Computed values

## monoclinic B₃BaLiS₆ (Cc)
r²SCAN shifted to the HSE06 gap results
refractive index at long wavelengths: 2.05
electronic permittivity: 4.21
refractive index at 589 nm: 2.13
birefringence at long wavelengths: 0.354
birefringence at 589 nm: 0.410
Abbe number: 18

## hexagonal AsNaO₄Zn (P6₃)
r²SCAN shifted to the HSE06 gap results
refractive index at long wavelengths: 1.66
electronic permittivity: 2.75
refractive index at 589 nm: 1.68
birefringence at long wavelengths: 0.027
birefringence at 589 nm: 0.028
Abbe number: 46